NiTaP (Pnma, orthorhombic) was studied in DFT (PBE), where its net magnetic moment equals 0.00 μB/atom.